formula, symmetry, system, method, remark, result
Na2Cd2TeO6, "C2/m, no. 12", -, rev-vdW-DF2, -, net magnetization 0.00 μ_B/atom
tetragonal ErPO4, -, "wavelength: 150, thickness: 2000, diameter: 50, bias: 5, gap: HSE06, bands: semilocal, shift: -2", "HSE06, with a shift set by hand", with an input set by hand; 4f levels left out, calculated photodiode band gap 6.09 eV
Ti2MnB2, P4/mbm, -, r2SCAN, -, cell volume per atom 10.3 Å^3/atom
ferroelectric LiNbO3, -, -, DD-r2SCANH with spin-orbit coupling, -, offset of the lowest direct gap above the band gap computed with DD-r²SCANH 0.09 eV
BaHg2Sn2, "P4/nmm, no. 129", -, r2SCAN, -, calculated density 8.67 g/cm^3; energy relative to the most stable decomposition products 23 meV atom⁻¹; cohesive energy 2.32 eV atom⁻¹; DOS(EF) 0.36 per eV per atom
La5Au2, "C2/c, no. 15", -, r2SCAN, -, calculated density 7.82 g/cm^3; energy relative to the most stable decomposition products 24 meV atom⁻¹; cohesive energy 4.30 eV atom⁻¹; DOS(EF) 1.03 per eV per atom
ScZr2N3, Immm, -, r2SCAN, -, "line resistivity at 8 nm linewidth and 300 K (square cross-section, r2SCAN with any spin-orbit coupling correction) 20.2 μΩ cm; Drude relaxation time at 300 K (r2SCAN, with any spin-orbit correction) 7.8 fs; phonon contribution to the electrical resistivity at 77 K (Ziman formula) 0.82 μΩ cm; plasma frequency (r2SCAN, with any SOC correction) 6.94 eV; r2SCAN phonon-limited temperature coefficient of resistivity α at 300 K with any correction for spin-orbit coupling 0.462 % per K; ratio of worst-direction to best-direction resistivity in r2SCAN, after any SOC correction 1.42"
Heusler LiAg2Sn, -, -, PBEsol, -, net magnetization 0.00 μ_B/atom
Fe5Co24, "I-43m, no. 217", -, "r2SCAN, quasi-harmonic to first order", -, "direction-averaged linear expansion coefficient αL(300 K) computed with the r2SCAN functional 11.7 ppm/K; mean αL (r²SCAN, 300–1000 K) 12.6 ppm/K; r2SCAN Grüneisen parameter γ at 300 K 2.09; (∂P/∂T)_V at 300 K (r2SCAN) 7.35 MPa/K"
Na2SrO2, P-3m1, -, r2SCAN, -, cell volume per atom 15.0 Å^3/atom
WCo7, P-6m2, -, r2SCAN, -, maximum local magnetic moment 2.03 Bohr magnetons; magnetization 1.15 T; magnitude of the spin polarization at the Fermi level 50 %; FM stabilisation energy against the most favourable competing order 64 meV per magnetic atom
YPtSb, F-43m, -, r2SCANh, -, net magnetization 0.00 μ_B/atom
LuBiO2, "R-3m, no. 166", -, r2SCAN, -, bulk modulus 121 GPa
Ga2VO4, "P4_122, no. 91", "temperature: 300, grain: 50", Boltzmann equation in r2SCAN+U, without scattering by spins, "orientation-averaged phonon thermal conductivity at T = 300 K from r²SCAN+U Boltzmann transport calculations 26.78 W m-1 K-1; lattice thermal conductivity along the least conductive direction at 300 K (BTE, r2SCAN+U) 26.57 W m-1 K-1; r2SCAN+U Boltzmann-transport phonon thermal conductivity anisotropy factor (highest/lowest direction) at T = 300 K 1.02; average lattice thermal conductivity at 300 K for a grain size of 50 nm (r2SCAN+U) 7.9 W m-1 K-1"
tetragonal Ta5Si3, -, -, r2SCAN, -, G 125 GPa; Young's modulus (Y) 316 GPa
La2InGe2 (210), "P4/mbm, no. 127", -, r2SCAN+rVV10, -, surface energy 0.99 J m-2
CuCd2InS4, I-42m, -, HSE06, -, calculated band gap Eg 1.46 eV
tetragonal TlInTe2, -, -, r2SCAN, -, calculated density 6.99 g/cm^3; energy relative to the most stable decomposition products -72 meV atom⁻¹; cohesive energy 2.75 eV atom⁻¹
Sr2PdO3, "Immm, no. 71", -, "HSE06 with spin-orbit coupling where it matters, averaged at 300 K, over all directions", -, average effective mass of holes with the HSE06 hybrid functional 1.69 m0
Ga4GeSb2Te, "I-42m, no. 121", "temperature: 600, carriers: electrons, doping: 19", "AMSET, without screening, in r2SCAN with spin-orbit coupling", -, AMSET-predicted Seebeck coefficient α at 600 K for 10¹⁹ cm⁻³ electron doping -223 μV/K
Ga4SnSb2Se, "I-4, no. 82", -, r2SCAN+rVV10, -, cell volume per atom 27.5 Å^3/atom
SrSc2Te4, "Pnma, no. 62", -, r2SCAN, -, calculated band gap Eg 0.76 eV
chalcopyrite LiGaTe2, -, -, perturbation theory (r2SCAN), -, optical dielectric constant (AMSET input) 6.7
tetragonal spinel Mn2TiO4, -, -, r2SCAN+U, -, "MFP above which phonons contribute half of κL at 300 K from the Boltzmann transport equation with r²SCAN+U 95.2 nm; relative weight of four-phonon processes in the scattering of heat-conducting phonons at 300 K (r2SCAN+U Boltzmann transport) 6.0 %; κL/κL,bulk for 50 nm grains at 300 K (r2SCAN+U) 43.6 %"